ωB97X-D3(BJ) gives the gas-phase reaction Hf(CH3O)3Cp + cyclo[OSiH2OSiH2OSiH2] → Hf(OSiH2OSiH2OSiH2OCH3)(CH3O)2Cp (second reactant: a molecular model of a siloxane ring of three Si; surface modeled: silica) (remark: the new group bends back onto the metal, which a surface may not allow; a species has a lower, rearranged form; the bond is only partly broken in the product) a product Hf-O distance for the bond that was broken of 2.41 angstrom, a Mayer bond index for the cleaved Hf-O bond in the product of 0.20, a Hf-O distance in the product (new bond) of 2.03 angstrom, a MBO of the newly formed Hf–O bond in the product of 0.69, a Si-O distance in the product (new bond) of 1.68 angstrom and a MBO of the newly formed Si–O bond in the product of 0.95.
ωB97X-D3(BJ) predicts that gaseous Hf(OiPr) (name: isopropoxohafnium) has a Hf–O separation of 1.873 angstrom.